First-principles data

When orthorhombic Zn11BeTi24O60 [Imm2] is calculated with DFT-r2SCAN, the crystallographic density Dx is 3.74 g/cm^3, the energy above the convex hull of competing phases is 128 meV atom⁻¹ and the cohesive energy of the solid is 5.97 eV per atom.